Calculated properties

Cl-substituted 2H-WSe2 (P63/mmc, 1% of Se replaced, N_Cl = 3.2×10²⁰ cm⁻³), bulk layered crystal, periodic array of neutral dopants, at the undoped r2SCAN+rVV10 lattice, no spin-orbit coupling | LAK on r²SCAN+rVV10 geometries (remark: the same calculation in HSE06 missed its lab check) | optical effective mass of the electrons: 0.647 m_e | unscreened plasma energy: 0.829 eV
ZnO (P63mc) with As on 6.25% of the Zn sites (2.6×10²¹ cm⁻³), periodic array of neutral dopants, at the undoped r2SCAN lattice, site symmetry m, no spin-orbit coupling | LAK on r²SCAN geometries (remark: the same calculation in HSE06 missed its lab check; the mass is rough, as the band is strongly mixed) | optical effective mass of the electrons: 0.688 m_e | unscreened plasma energy: 2.30 eV
MgZnO2:Ce (space group Pmc2₁) with Ce substituting 12.5% of Zn, [Ce_Zn] = 2.6×10²¹ cm⁻³, ordered alloy, periodic array of neutral dopants, at the undoped r2SCAN lattice, no spin-orbit coupling | LAK on r²SCAN geometries (remark: the same calculation in HSE06 missed its lab check; the mass is rough, as the band is strongly mixed) | optical effective mass of the electrons: 0.736 m_e | unscreened plasma energy: 2.23 eV